DFT results

r2SCAN on r2SCAN+rVV10 geometries predicts that a Cl atom (bonded to Ta) of intact adsorbed TaCl5 on bare W(110) surface (0.88 nm⁻² coverage) (remark: partly dissociated, with a bond stretched by over 18%; at best metastable, as a reacted form is lower; a charge-transfer final state, so the main line may lie higher) has a final-state Bader charge of Cl, including the core-hole charge of 0.01 e and a change in adsorbate Bader electron population from the ground state to the core-hole state (overestimates electron transfer) of 0.86.
r²SCAN predicts that the V_B–Cl complex in hexagonal TaB$_2$ (space group P6/mmm, No. 191) (Cl coordinated by 1 B) (remark: the real crystal is probably full of vacancies, unlike this ideal one) has a QTAIM atomic charge q(Cl) of -1.03 e and a Bader atomic volume of chlorine of 13.3 Å³.
r2SCAN on r2SCAN+rVV10 geometries gives a Cl atom (in Cl3Si; bonded to Si, and to La of the surface; one of 3 alike) of reacted SiCl4 (split into Cl3Si (on La and O) and Cl (on La)) on clean hexagonal La$_2$O$_3$(0001) (0.83 nm⁻² coverage) (remark: other products may be lower) a Bader charge on Cl in the ground state of -0.75 e.
r2SCAN on r2SCAN+rVV10 geometries gives a Cl atom (in a molecule with no bond to the surface; bonded to Hf; one of 2 alike) of intact adsorbed HfCp2Cl2 on Si$_3$N$_4$(0001) (β phase, NH$_2$: 6.0 nm⁻², NH: 6.0 nm⁻²) (0.67 nm⁻² coverage) a Bader charge on Cl in the ground state of -0.66 e, a final-state Bader charge of Cl, including the core-hole charge of 0.06 e, a change in adsorbate Bader electron population from the ground state to the core-hole state (overestimates electron transfer) of 0.05 and an initial-state ΔBE(Cl 2p3/2) range across like atoms (max − min) of 0.17 eV.